With HISS, we obtain for cubic AuAl [No. 198] an average volume per atom of 16.4 Å³ per atom.
Calculations on tetragonal TiCu₃S₄ [No. 121] with r2SCAN+SOC yield a DOS within ~0.2 eV of E_F of 0.917 states/eV per atom.